vacuum-separated ZrO2 (101) slab containing 6 cation planes and constructed from the tetragonal structure (space group P42/nmc), indexed on a 3.6 × 3.6 × 5.2 Å cell, bare, doped with 1 Nb for Zr and 1 N for O per 45 Å² cell, dopants in the middle layers; r²SCAN+rVV10 (remark: not checked against measurements); average effective coordination number (ECN) of niobium atoms 4.3; mean Nb–ligand bond length 1.955 Å; average Bader charge of Nb 2.71 e; ⟨CN⟩(N–cation) 4; mean N–ligand bond length 2.180 Å; average Bader charge of N -1.54 e